Calculated properties

Formula & Symmetry & Case & Method & DOS near EF (about ±0.4 eV) [states/eV per atom] \\
\hline
SnGe & R-3m & Sn-site Si (next to 4 Ge), 1 in 16 & MS1 & 0.116 \\
La2Pt3AgGe4 & C222 & Ge-site Ga (site 3 of 3), 1 in 12 & r²SCAN+SOC & 0.441 \\
Ta2NbSb & P42/mmc & Nb-site Ti, 1 in 8 & DFT (PBEsol) & 0.672 \\
Hf3Ti2N5 & I4/mmm & - & DFT (r2SCAN) & 0.389 \\